Ba2 Sn1 Zn1 (P21/m) | PET-OMat-S (machine-learned potential) | formation energy -0.45 eV per atom
Ag1 Al4 Au3 La2 (P-4m2) | HSE06 hybrid DFT | density of states within about 0.4 eV of the Fermi level 0.436 states/eV per atom
Li1 Na3 O4 Pt1 (Cm) | HSE06 hybrid DFT | energy of mixing from Li4PtO4 and Na4PtO4 in the I4/m structure 20.02 meV/atom
ordered In0.5Ga0.5P0.75As0.25 (P1), neutral Ga_In (site 1 of 4), pure-element reservoirs, 32-atom supercell | r2SCAN meta-GGA | formation energy -0.25 eV
ordered In0.8Ga0.2P0.4Sb0.6 (P1), Al_In (site 1 of 4), 1 out of 16 | r²SCAN+D4+SOC (remark: doubtful: it includes the strain energy of another functional's geometry) | substitution energy -0.31 eV
Nb1 Sn1 Ti2 (Ama2), neutral Vac_Ti (site 1 of 2), 32-atom host supercell | HSE06 hybrid DFT | density of states within about 0.4 eV of the Fermi level 0.891 states/eV per atom
ordered Hf0.5Zr0.5S0.75Se1.25 (P1), neutral Zr_i, 48-atom host supercell | HSE06+D3(BJ) | computed widest gap near the Fermi level 0.348 eV | computed gap between filled and empty levels 0.000 eV
BaPd2Al5 (Immm), neutral Pd vacancy, 32-atom cell, from the pure elements | r2SCAN meta-GGA | formation energy 2.86 eV